Computed values

* infinite-layer CaCuO$_{2}$, Se replacing O, 1 of 16 replaced: r²SCAN substitution energy 4.4 eV
* Ti2VMo2 (R-3m), Hf substituting for Ti, 1 in 14: GGA-PBEsol substitution energy 0.4 eV
* CdZn$_{3}$Te$_{4}$ (R3m), In replacing Cd, 1 of 4 replaced: r²SCAN+SOC (remark: doubtful: it includes the strain energy of another functional's geometry) substitution energy 1.2 eV
* Ir$_{3}$PtCu$_{4}$ (C2/m), Au replacing Cu (next to 6 Cu and 6 Ir), 1 of 16 replaced: GGA-PBEsol substitution energy 0.2 eV
* Sr3Fe3Si2NbO14 (P321), Al substituting for Si, 1 in 6: GGA-PBEsol (remark: not the ground state) substitution energy 1.6 eV
* 2H epsilon-GaSe, Rh replacing Ga (site 1 of 2), 1 of 16 replaced: HSE06+D3(BJ) (remark: doubtful: it includes the strain energy of another functional's geometry) substitution energy 2.4 eV
* HgTe (F$\bar{4}$3m), Cl replacing Te, 1 of 16 replaced: SCAN+rVV10 (remark: doubtful) substitution energy -0.4 eV
* Ta$_{5}$Nb$_{2}$MoC$_{8}$ (C2/m), Ti replacing Ta (site 1 of 4), 1 of 10 replaced: HSE (remark: doubtful: it includes the strain energy of another functional's geometry) substitution energy -0.9 eV
* L12 TiPt$_{3}$ (Pm$\bar{3}$m), Ir replacing Pt, 1 of 24 replaced: MACE-MPA-0 (machine-learned potential) substitution energy 0.1 eV
* kesterite Cu2ZnSnSe4 (I-4), P substituting for Sn, 1 in 4: HSE (remark: doubtful: it includes the strain energy of another functional's geometry) substitution energy 2.3 eV
* La$_{2}$Te$_{3}$MoO$_{12}$ (Pnma), Bi replacing Te (6-fold site), 1 of 12 replaced: AM05 (remark: doubtful: it includes the strain energy of another functional's geometry) substitution energy 1.3 eV
* hcp Al, substitutional Zn, 1 of 48 replaced: LDA (remark: doubtful: it includes the strain energy of another functional's geometry) substitution energy 0.1 eV